compound, system, method, remark, initial-state O 1s binding-energy shift (relative to its element's mean in the defect-free film) [eV], initial-state O 1s binding-energy shift (relative to the same atom without the defect) [eV]
amorphous GaZnO_x (Ga/Zn = 5/1), "O atom (bonded to 2 Ga and 2 Zn; 3.89 Å from the defect) at an O vacancy (charge 0; the missing O was bonded to 3 Ga; nearest metals Ga at 1.5 Å, Ga at 1.6 Å, Ga at 2.3 Å, Ga at 3.4 Å and Ga at 3.4 Å)", r2SCAN, not checked against measurements; a learned potential made the glass; with the core hole its sign may differ, 0.67, 0.32
amorphous In-Zn oxide (In:Zn = 2:1), "O atom (neighbours In at 2.09 Å (which has 6 O), In at 2.19 Å (6 O), In at 2.25 Å (5 O); 2.56 Å from the defect) at interstitial H (charge -1; as H on metal; nearest metals In at 1.8 Å, In at 1.9 Å, Zn at 2.6 Å, In at 3.2 Å and Zn at 3.5 Å)", r2SCAN, "not checked against measurements; a learned potential made the glass; usually not the lowest form at this charge; without the cell's charged background, about 0.2 eV higher per unit of positive charge; with the core hole its sign may differ", -0.84, -0.97
amorphous InZnO_x (In/Zn = 5/1), "O atom (bonded to 2 In and 1 Zn; 3.66 Å from the defect) at interstitial H (charge -1; as H on metal; nearest metals In at 1.9 Å, In at 1.9 Å, In at 3.1 Å, In at 3.3 Å and Zn at 3.4 Å)", r2SCAN, "not checked against measurements; a learned potential made the glass; usually not the lowest form at this charge; without the cell's charged background, about 0.2 eV higher per unit of positive charge; with the core hole its sign may differ", -0.24, -0.03
non-crystalline In–Ga–Zn oxide with [In]:[Ga]:[Zn] = 1:3:6, "O atom (bonded to 2 Ga and 2 Zn; 3.68 Å from the defect) at interstitial H (charge +1; as a hydroxyl; nearest metals Zn at 2.3 Å, Zn at 2.4 Å, Ga at 2.5 Å, Zn at 2.6 Å and Ga at 2.7 Å)", r2SCAN, "not checked against measurements; a learned potential made the glass; without the cell's charged background, about 0.2 eV higher per unit of positive charge; with the core hole its sign may differ", 0.64, 0.29
non-crystalline In–Ga–Zn oxide with [In]:[Ga]:[Zn] = 2:1:2, "O atom (bonded to 2 In, 1 Ga and 1 Zn; 3.06 Å from the defect) at an O vacancy holding one H (charge +1; as H on metal; the missing O was bonded to 1 In and 3 Zn; nearest metals Zn at 1.9 Å, Zn at 2.3 Å, Zn at 2.5 Å, In at 2.8 Å and Zn at 3.8 Å)", r2SCAN, "not checked against measurements; a learned potential made the glass; without the cell's charged background, about 0.2 eV higher per unit of positive charge; with the core hole its sign may differ", -0.29, -0.06
non-crystalline In–Ga–Zn oxide with [In]:[Ga]:[Zn] = 1:1:2, "O atom (bonded to 2 In and 2 Zn; 2.78 Å from the defect) at an O vacancy holding one H (charge -1; as H on metal; the missing O was bonded to 1 In and 3 Zn; nearest metals Zn at 1.7 Å, In at 1.8 Å, Zn at 2.2 Å, Zn at 2.5 Å and Zn at 3.5 Å)", r2SCAN, "not checked against measurements; a learned potential made the glass; it may ionize in a larger cell; metals trap two of the electrons, and in HSE06 such forms are almost never as stable as charge +1; without the cell's charged background, about 0.2 eV higher per unit of positive charge; with the core hole its sign may differ", 0.43, -0.07
amorphous In-Ga-Zn oxide (In:Ga:Zn = 1:2:1), "O atom (bonded to 2 Ga and 2 Zn; 3.65 Å from the defect) at an O vacancy holding one H (charge +1; as H on metal; the missing O was bonded to 1 In, 1 Ga and 1 Zn; nearest metals Ga at 1.8 Å, Zn at 2.3 Å, In at 2.6 Å, Ga at 3.2 Å and Zn at 3.3 Å)", r2SCAN, "not checked against measurements; a learned potential made the glass; without the cell's charged background, about 0.2 eV higher per unit of positive charge; with the core hole its sign may differ", 0.23, -0.33
amorphous Ga-Zn oxide (Ga:Zn = 1:5), "O atom (bonded to 2 Ga and 1 Zn; 3.01 Å from the defect) at interstitial H (charge -1; as H on metal; nearest metals Zn at 1.6 Å, Ga at 1.7 Å, Ga at 3.1 Å, Zn at 3.2 Å and Zn at 3.4 Å)", r2SCAN, "not checked against measurements; a learned potential made the glass; usually not the lowest form at this charge; without the cell's charged background, about 0.2 eV higher per unit of positive charge; with the core hole its sign may differ", 0.16, -0.12
amorphous InZnO_x (In/Zn = 1/1), "O atom (bonded to 1 In and 3 Zn; 3.00 Å from the defect) at an O vacancy holding two H (charge +2; as one H on metal and a hydroxyl; the missing O was bonded to 3 In; nearest metals In at 1.9 Å, In at 2.3 Å, In at 2.7 Å, Zn at 3.3 Å and Zn at 3.4 Å)", r2SCAN, "not checked against measurements; a learned potential made the glass; includes a lasting rearrangement of the glass; without the cell's charged background, about 0.2 eV higher per unit of positive charge; with the core hole its sign may differ", 0.03, -0.25
amorphous InZnO_x (In/Zn = 1/5), "O atom (bonded to 2 In and 2 Zn; 2.67 Å from the defect) at an O vacancy holding one H (charge -1; as H on metal; the missing O was bonded to 2 In and 2 Zn; nearest metals Zn at 1.8 Å, Zn at 2.0 Å, In at 2.3 Å, In at 2.7 Å and Zn at 3.4 Å)", r2SCAN, "not checked against measurements; a learned potential made the glass; it may ionize in a larger cell; metals trap two of the electrons, and in HSE06 such forms are almost never as stable as charge +1; without the cell's charged background, about 0.2 eV higher per unit of positive charge; with the core hole its sign may differ", 0.10, 0.14
amorphous Ga-Zn oxide (Ga:Zn = 1:1), "O atom (bonded to 2 Ga and 2 Zn; 3.02 Å from the defect) at an O vacancy holding two H (charge 0; as two H on metals; the missing O was bonded to 2 Ga and 1 Zn; nearest metals Ga at 1.8 Å, Ga at 1.9 Å, Zn at 2.4 Å, Zn at 2.6 Å and Ga at 3.4 Å)", r2SCAN, not checked against measurements; a learned potential made the glass; includes a lasting rearrangement of the glass; with the core hole its sign may differ, 0.47, 0.01
non-crystalline In–Ga–Zn oxide with [In]:[Ga]:[Zn] = 4:2:3, "O atom (bonded to 3 In; to 3 In and 1 Zn without the defect; 2.91 Å from the defect) at interstitial H (charge -1; as a hydroxyl; nearest metals Zn at 2.4 Å, In at 2.7 Å, In at 2.8 Å, In at 2.8 Å and Ga at 3.4 Å)", r2SCAN, "not checked against measurements; a learned potential made the glass; it may ionize in a larger cell; metals trap two of the electrons, and in HSE06 such forms are almost never as stable as charge +1; includes a lasting rearrangement of the glass; without the cell's charged background, about 0.2 eV higher per unit of positive charge; with the core hole its sign may differ", -0.11, -0.44
non-crystalline In–Ga–Zn oxide with [In]:[Ga]:[Zn] = 2:1:3, "O atom (bonded to 2 In, 1 Ga and 1 Zn; to 1 In, 1 Ga and 1 Zn without the defect; 2.90 Å from the defect) at interstitial H (charge -1; as H on metal; nearest metals Ga at 1.6 Å, Zn at 1.9 Å, Zn at 3.1 Å, In at 3.2 Å and In at 3.3 Å)", r2SCAN, "not checked against measurements; a learned potential made the glass; usually not the lowest form at this charge; includes a lasting rearrangement of the glass; without the cell's charged background, about 0.2 eV higher per unit of positive charge; with the core hole its sign may differ", 0.02, 0.30
amorphous In-Ga-Zn oxide (In:Ga:Zn = 4:1:1), "O atom (bonded to 2 In and 1 Ga; to 3 In and 1 Ga without the defect; 2.66 Å from the defect) at an O vacancy with one H 3.6 Å away (charge -1; as H on metal; the missing O was bonded to 2 In, 1 Ga and 1 Zn; the metals nearest to the vacant site are Zn at 1.8 Å, In at 1.8 Å, Zn at 2.5 Å, In at 2.7 Å and In at 3.5 Å)", r2SCAN, "not checked against measurements; a learned potential made the glass; it may ionize in a larger cell; metals trap two of the electrons, and in HSE06 such forms are almost never as stable as charge +1; without the cell's charged background, about 0.2 eV higher per unit of positive charge; with the core hole its sign may differ", -0.42, 0.04
low-density a-InGaZnO4 (ρ = 5.53 g/cm³), "O atom (bonded to 1 In and 2 Ga; 3.82 Å from the defect) at two interstitial H from a split H2 (charge 0; as one H on metal and a hydroxyl; the metals nearest to either H are Zn at 1.7 Å, Zn at 1.7 Å, Zn at 2.3 Å, Ga at 2.4 Å and Ga at 2.6 Å)", r2SCAN, not checked against measurements; a learned potential made the glass; with the core hole its sign may differ, 0.27, 0.06
amorphous In-Ga oxide (In:Ga = 1:5), "O atom (bonded to 3 Ga; 3.22 Å from the defect) at an O vacancy (charge +2; the missing O was bonded to 1 In and 2 Ga; nearest metals Ga at 2.4 Å, Ga at 2.6 Å, In at 2.6 Å, In at 3.0 Å and Ga at 3.1 Å)", r2SCAN, "not checked against measurements; a learned potential made the glass; includes a lasting rearrangement of the glass; without the cell's charged background, about 0.2 eV higher per unit of positive charge; with the core hole its sign may differ", 0.31, 0.27